Computed values

| Crystal | Case | Functional | Remark | Result |
|---|---|---|---|---|
| a-Si3N4 slab carrying 4.3 F and 4.3 NH per nm² of surface | etch step (*N)2(*NH)SiF + CHF3(g) → (*N)2SiF2 + *NH(CHF2) (CHF3 breaking the Si-N back bond (to *NH)), reacting Si: initial d(Si-F) = 1.59 Å, d(Si-N) = 1.69, 1.80, 1.84 Å, 1.69 Å bond broken, 1.16 nm² supercell | r²SCAN+rVV10 | a state is metallic, and so sensitive to the k-mesh; a structure isn't fully relaxed; one patch of a glass that a learned potential made; one site of one small amorphous model; other bonds change too; the surface is metastable, as it has a lower form | zero-point energy correction to the barrier relative to the adsorbed reactant -0.04 eV; ZPE correction to the transition-state energy relative to the separated reactants -0.01 eV |
| α-cristobalite SiO2(101) surface with 4.9 single silanols/nm² | etch step (*O)SiF(CH3)2 + HF(g) + H2O(g) → *OH + H2O(g) + SiF2(CH3)2(g) (HF breaking the last Si-O back bond, with H2O as the proton's relay), computational cell spanning 1.63 nm² in the surface plane | r²SCAN+rVV10 | - | zero-point energy correction to the barrier relative to the adsorbed reactant -0.05 eV; ZPE correction to the transition-state energy relative to the separated reactants 0.13 eV; zero-point energy correction to the co-adsorption energy of the two reactant molecules 0.18 eV; zero-point energy correction to the reaction energy from separated reactants to separated products 0.05 eV |
| bare α-Al2O3(1-102) | etch step *OH + *OH → *O + H2O(g) (H2O forming from OH and a neighbouring OH; once the site has reacted with 2 HCl), 1.22 nm² cell | r²SCAN+rVV10 | the initial surface may have a lower form | ZPE correction to the activation barrier -0.12 eV; zero-point correction to the reaction energy to the separated products -0.13 eV |
| Si(100)-(2×1), with one H on each dimer atom | reaction Si-H* + BMe3 → Si-BMe2* + CH4 (ligand exchange on a hydrogen-ended surface), 1.18 nm² cell | r²SCAN+rVV10 | - | ZPE correction to the activation energy relative to the adsorbed state 0.07 eV; zero-point energy correction to the transition-state energy relative to the separated reactants 0.09 eV; ΔZPE_ads (pre-reaction state) 0.02 eV; zero-point energy correction to the reaction energy (separated reactants to separated products) 0.04 eV |